compound; symmetry; system; theory; remark; formation enthalpy [eV]
cubic SrTiO3; -; neutral O monovacancy, relative to the pure elements, supercell of 40 atoms; SevenNet-l3i5+D3(BJ) (machine-learned potential); -; 5.2
CdF2; -; neutral F vacancy in a sheet, 36-atom cell, F-rich; DFT-PBE; -; 4.4
H12CrN4Cl2I; C2/m; neutral Cl monovacancy, relative to the pure elements, supercell of 40 atoms; DFT (LDA); doubtful: it includes the strain energy of another functional's geometry; 3.4
Al2AsPO8; I-4; neutral native O interstitial, relative to the pure elements, supercell of 24 atoms; AM05; doubtful: it includes the strain energy of another functional's geometry; 1.8
hcp Cu; P63/mmc; neutral H interstitial, 36-atom cell, from the pure elements; RPBE+D3; doubtful: it includes the strain energy of another functional's geometry; 0.3
ordered Sc0.5Al0.5N; P4/mmm; neutral Sc monovacancy, relative to the pure elements, supercell of 32 atoms; DFT-PBEsol; -; 9.3
spinel Na2MoO4; -; neutral Na monovacancy, relative to the pure elements, supercell of 28 atoms; DFT-r2SCAN; -; 5.6
WMoS2Se2; P3m1; neutral Se vacancy (site 4 of 4), 36-atom cell, from the pure elements; PET-OMat-S (machine-learned potential); doubtful: it includes the strain energy of another functional's geometry; 2.4